gas-phase fragmentation of precursor ion SiCl2(PH3)⁺ to product ion SiCl2⁺ and neutral PH3 by ωB97M-V//ωB97X-D3(BJ) (remark: not checked against measurements) → dissociation energy (T = 0 K) 1.94 eV
V_O + H near the interface of a-SiO2 on a-InGaZnO4 (model 2), 0.5 Å from interface 2 on the amorphous InGaZnO4 side by HSE06 (remark: one site in one model; the defect moves or rebonds away from this site; a lower structure may be missing; the passivant doesn't stay bonded at the defect; includes a wider rearrangement of the stack; not checked against measurements) → reaction energy of passivation with H2 as the atomic reservoir, E_F at midgap of amorphous InGaZnO4 (negative if exothermic) -1.31 eV
BuNH2 adsorbed on Co(0001), with a full layer of H in fcc hollows, adsorbed without dissociation, 1.19/nm² by r²SCAN+rVV10 → surface deformation energy 0.40 eV, energy cost of distorting the adsorbate from its free geometry to its adsorbed geometry 0.05 eV, interaction energy of the deformed adsorbate and surface -1.03 eV, nonlocal correlation contribution to the adsorption energy (dispersion) -0.43 eV
formation of Si(OH)3(OCH3) and H2SO4 from Si(OH)3(CH3) and S(O)2(OH)(OOH) in aqueous solution, 1 molar in pure water, molecules treated as undissociated, explicit solvent omitted by DLPNO-CCSD(T)/CBS//B3LYP-D4 plus ωB97M-V/SMD solvation (remark: checked against only a few measurements) → ΔG of reaction (25 °C) -355.9 kJ/mol
surface obtained from bare monoclinic HfO2(-111) by removing 5.3 O per nm² and filling the vacated sites with S, lateral cell area of 1.31 nm² by r²SCAN+rVV10 (remark: from a provisional projection) → average ICOHP of the S-Hf bonds for added S coordinated to 2 Hf -5.11 eV, mean BO(S–Hf) by ICOBI, added S bonded to 2 Hf 0.97
gaseous AlO(OH)⁺, doublet, cation of: hydroxooxoaluminium by ωB97X-D3(BJ) → net atomic charge of aluminum in the Hirshfeld scheme 1.22 e, Hirshfeld charge on the terminal O atom bonded to the central Al -0.14 e, net Hirshfeld charge of the hydroxide ligand -0.09 e, Al Hirshfeld spin population 0.07, Hirshfeld atomic spin population of the lone oxygen atom on the central aluminum 0.93, Hirshfeld spin on the coordinated OH group 0.00
a-Ga-Zn-O with an Ga:Zn atomic ratio of 1:1 by DD-RSH-CAM (Thomas-Fermi range) (remark: a learned potential made the glass; this method's gaps are too wide, to judge by measurements; larger cells give narrower gaps) → theoretical energy gap including band-tail states 5.03 eV
gas-phase reaction TiCl3(NEtMe) → TiCl3 + NEtMe by CCSD(T)//PBE0-D3(BJ) (remark: not checked against measurements) → bond dissociation enthalpy at 298 K 323.5 kJ/mol
SiGe (F-43m) with Tl on 6.25% of the Ge sites (1.5×10²¹ cm⁻³), ordered alloy, periodic array of neutral dopants, at the undoped r2SCAN lattice by r2SCAN (remark: not checked against measurements) → average linear lattice expansion if the cell were free to relax 0.548 %, doping-induced linear strain coefficient β (ε = βN) 3.74 Å3, theoretical strain-only band gap change ΔE_g on doping 0.025 eV
amorphous InGaZnO4, Zn atom (bonded to 5 O; 2.77 Å from the defect) at interstitial H (charge +1; as a hydroxyl; nearest metals Ga at 2.4 Å, Zn at 2.5 Å, Zn at 2.7 Å, Zn at 2.8 Å and Ga at 3.0 Å) by r2SCAN (remark: not checked against measurements; a learned potential made the glass; without the cell's charged background, about 0.2 eV higher per unit of positive charge; with the core hole its sign may differ) → initial-state contribution to the Zn 1s binding energy shift from the average over Zn atoms in the defect-free film 0.22 eV, initial-state chemical shift of the Zn 1s XPS binding energy from the same atom's defect-free value 0.15 eV
single gas-phase pair of neutral Ar and V atoms, state: lowest found, ratio: interaction energy / unscreened nuclear repulsion energy by scalar-relativistic r²SCAN (remark: not checked against measurements; r2SCAN's free V atom has a configuration that isn't the lowest in CCSD(T)) → Coulomb screening factor for atoms 0.8 Å apart 0.0254, Coulomb screening factor for atoms 0.9 Å apart 0.0178, Coulomb screening factor for atoms 1 Å apart 0.0132, Coulomb screening factor for atoms 1.1 Å apart 0.00993, Coulomb screening factor for atoms 1.2 Å apart 0.00743, Coulomb screening factor for atoms 1.3 Å apart 0.00554
wz-AlN with a cation-site Dy concentration of 25%, zero external stress, random alloy modelled by one Al36Dy12N48 SQS by PBEsol → ε_11^S (static, ⊥ c) 10.29, static dielectric tensor component ε_33 at fixed strain 13.00
wz-AlN with a cation-site La concentration of 16.7%, (0001) film, ε_xx = ε_yy = +3%, single SQS cell (Al40La8N48) by r2SCAN (remark: not checked against measurements) → open-circuit longitudinal sound velocity along the c axis 8.43 km s⁻¹
Ru (space group Fm-3m), Rh on Ru's site at the intrinsic stacking fault on (111), relative to its site in the bulk by PBEsol on rescaled r²SCAN geometries (VASP) (remark: not checked against measurements) → segregation energy in a hexagonally stacked layer 1.1 Å from the fault centre 0.201 eV, E_site at d = 3.2 Å from the fault center (cubic layer) 0.044 eV, E_site at d = 5.4 Å from the fault center (cubic layer) -0.019 eV
single Ni_Si defect 0.5 Å beneath the Si-terminated t-MoSi2(112) surface by r²SCAN+rVV10 on rescaled rev-vdW-DF2 geometries (remark: the same calculation in rev-vdW-DF2 missed its lab check on pure metals; metastable, as a structure with a displaced host atom lies lower) → formation energy of substitutional Ni with respect to elemental solid Si and ferromagnetic bulk Ni 0.36 eV, segregation energy E_seg with respect to the same type of site at a depth of 4.4 Å (negative if this site is favoured) -1.53 eV
cubic iridium (space group Fm-3m, no. 225), substrate-free layer, 0.44 nm thick, parallel to the (111) plane, 2-layer slab at 300 K, current in the [10-1] direction by RPBE on rescaled r²SCAN geometries (remark: not checked against measurements) → conductance per unit width in the ballistic limit (Fermi energy shifted by -0.2 eV) 12.8 G₀/nm, conductance per unit width in the ballistic limit (Fermi energy shifted by -0.1 eV) 12.3 G₀/nm, conductance per unit width in the ballistic limit (Fermi energy shifted by +0.1 eV) 12.7 G₀/nm, conductance per unit width in the ballistic limit (Fermi energy shifted by +0.2 eV) 11.7 G₀/nm
single oxygen solute atom on a substitutional site 1.9 Å below the (100) surface of palladium, O does not stay on-site when relaxed by BEEF-vdW on rescaled rev-vdW-DF2 geometries (remark: the same calculation in rev-vdW-DF2 missed its lab check on pure metals; metastable, as the impurity lies over 1 eV lower away from the site) → E_f(O_Pd) referenced to H2O(g) − H2(g) and solid Pd 3.32 eV, segregation energy E_seg with respect to the same type of site at a depth of 3.9 Å (negative if this site is favoured) 0.03 eV
gaseous HfCl(OMe)3, name: chlorotrimethoxohafnium by ωB97M-V//ωB97X-D3(BJ) (remark: not checked against measurements; the ion is at best metastable) → negative-ion vertical detachment energy 1.65 eV
RuAl (space group Pm-3m), dissolved Mg, rich limits set by the pure elements or spontaneous vacancies, ignoring other compounds by optB86b-vdW on r²SCAN geometries (remark: the same calculation in r2SCAN missed its lab check; this route is in doubt) → equilibrium activation energy Q for diffusion via Ru vacancies in the Ru-rich limit, measured from its lowest-energy site 4.00 eV, activation energy for Al-vacancy-mediated diffusion at equilibrium under Ru-rich conditions, referenced to the most stable site 5.40 eV, activation energy for Ru-vacancy-mediated diffusion at equilibrium under Al-rich conditions, referenced to the most stable site 2.46 eV, equilibrium activation energy Q for diffusion via Al vacancies in the Al-rich limit, measured from its lowest-energy site 8.90 eV
amorphous HfO2 on amorphous SiO2, O atom (bonded to 3 Hf at 1.92 to 2.13 Å; 3.9 Å from the defect's centre; 3.2 Å into the amorphous HfO2 from the interface) at an O vacancy (charge +2; 5.5 Å into the amorphous HfO2 from the interface) in a stack by PBEsol ΔSCF on HSE06 geometries (remark: atoms' shifts narrowly missed their lab check; one small model of the interface) → ΔBE(O 1s) vs. the interior mean of defect-free amorphous HfO2 0.32 eV, O 1s binding energy shift due to initial-state effects, relative to the line averaged over the interior of the amorphous HfO2 before the defect is introduced 0.25 eV, core-hole relaxation contribution to the O 1s chemical shift vs. the defect-free a-HfO2 interior average 0.07 eV
gas-phase dissociative ionization e⁻ + Si(OMe)3(OAc) → Si(OMe)3⁺ + OAc + 2 e⁻ by ωB97M-V//ωB97X-D3(BJ) (remark: not checked against measurements) → thermodynamic threshold energy at 0 K 11.50 eV
bare Mo(110), reaction MoO2Cl2 → MoOCl2* + O* at a full inhibitor layer of methanethiol (bound by MeSH → CH3S* + ½ H2; 7.8 per nm²), less one molecule per cell,, 1.54 nm² cell by optB88-vdW//r²SCAN+rVV10 (remark: not checked against measurements; the inhibitors move aside, over an unknown barrier) → ΔE_rxn (separated reactants → adsorbed products) -2.37 eV
RuCp2 adsorbed on a free monolayer of MoS2, adsorbed without dissociation, 0.72/nm² by ωB97M-V//r²SCAN+rVV10 (remark: not checked against measurements) → adsorption energy, negative when adsorption is favourable -0.57 eV
anatase TiO2 with 1 Sr for Ti and 1 O vacancy in 12 formula units, lowest arrangement found, stress-free, space group P1, the ideal anatase cell's axes a ≤ b by r²SCAN+rVV10 (remark: not checked against measurements; the anatase cell is partly reconstructed; includes local shifts around the defects) → mean Ti polar displacement ⟨u_a⟩ 0.047 angstrom, average polar shift of Ti in the b direction 0.004 angstrom, average Ti polar off-centering along c 0.038 angstrom, ionic polarization P_ion (nominal charges) 12.7 μC/cm²